DFT results

| compound | symmetry | system | method | remark | result |
|---|---|---|---|---|---|
| zinc-blende GeSi | F-43m, cubic | Co_Si center | DD-RSH-CAM | may be too deep; this method missed its lab check on levels | ZPL (e⁻ capture at q = 0) 0.68 eV |
| 3C-SiC | - | Gd_Si center | DD-RSH-CAM | this method missed its lab check on levels | ZPL (e⁻ capture at q = 0) 1.25 eV; lattice relaxation energy for electron capture by the 0 charge state 0.52 eV; mean energy of the phonons coupled to electron capture by a center of charge 0 69 meV; Huang–Rhys factor S (lower bound, electron capture, q = 0) 7.5; classical NMP barrier (e⁻ capture, initial charge state 0) 0.26 eV; Eem (radiative e⁻ capture, initial charge 0) 0.73 eV |
| 2H-WS2 | P6_3/mmc, hexagonal | Ir_W center | r²SCAN+rVV10 with HSE06 band edges | - | zero-phonon line (ZPL) for hole capture at q = -1 0.81 eV; reorganisation energy λ for hole capture by a centre of charge -1 0.14 eV; average phonon energy for hole capture in charge state -1 21 meV; lower limit of the Huang-Rhys parameter for hole capture at q = -1 6.8; classical NMP hole-capture barrier (initial charge state -1) 0.77 eV; 300 K emission peak width (FWHM) for capture of a VBM hole by the -1 charge state 0.21 eV |
| InAl7N8 | Cm, monoclinic | O_i center, an ordered alloy | DD-RSH-CAM | a lower state may be missing; this method missed its lab check on levels | ZPL (e⁻ capture at q = +1) 3.28 eV; lattice relaxation energy for electron capture by the +1 charge state 1.00 eV; mean energy of the phonons coupled to electron capture by a center of charge +1 102 meV; classical NMP barrier (e⁻ capture, initial charge state +1) 1.29 eV; Eem (radiative e⁻ capture, initial charge +1) 2.28 eV; emission linewidth at 300 K for electron capture by the +1 charge state 0.77 eV |